Calculated properties

* cubic V1 Zn3 (#225): HISS calculated band gap 0.00 eV
* monoclinic Be1 Cd4 Se6 Zn1 (#8), with the lattice vectors of BeZnCd4S6: LDA calculated smallest direct gap 1.251 eV